First-principles data

1. rhombohedral KBrO3 (space group R3m): DFT-r2SCAN formation energy per atom -0.6 eV per atom [lab value: formation enthalpy -359.8 kJ/mol (298 K)]
2. B2 LaMg (space group Pm-3m): isotropic Eliashberg theory in PBEsol isotropic Eliashberg T_c 0.7 K
3. zincblende CuI: r²SCAN+D4 minimum energy spacing between the highest and second-highest valence bands near the band edge 0.00 eV, lowest hole effective mass in any crystal direction 0.81 m_0, m_h* along the heaviest direction 0.81 m_0, energy separation to the next band at the valence band maximum 0.00 eV, largest effective mass of either carrier type along any direction 0.81 m_0, greater of the density-of-states masses m_de and m_dh 2.20 m_0 [lab value: hole mass 1.4 m_e (γ)]
4. Zn2(SO4)S (space group P21): DFT-r2SCAN calculated E_gap 3.9 eV